Simulation summary

Compound & Symmetry & System & Theory & Result \\
\hline
Mg-La-Al compound MgLa3Al2 & P4/mmm & Ga atom occupying an Al lattice site (Ga(Al)), 1/8 substitution & r2SCAN meta-GGA & unit-cell parameter a 3.808 angstrom; c lattice constant 11.97 angstrom; average distance from the dopant site to its 8 nearest neighbors 3.277 angstrom; relative change in volume per atom -0.268 % \\
HRbS & R3m & potassium-for-rubidium substitution, 1 out of 12 & r2SCAN meta-GGA & unit-cell parameter a 5.192 angstrom; c lattice constant 10.13 angstrom; average distance from the dopant site to its 3 nearest neighbors 2.964 angstrom; relative change in volume per atom -1.036 % \\
NaCu2H2Se2O10 & C2/m & neutral O vacancy defect (Vac(O)) (site 1 of 4), 34-atom supercell, referenced to the pure elements & r2SCAN meta-GGA & ΔEf 2.88 eV \\
W-Mo-Cr compound W2Mo8Cr & C2/m & (100) facet, d_slab = 15.3 Å & r2SCAN+rVV10 & surface formation energy 4.08 J/m² \\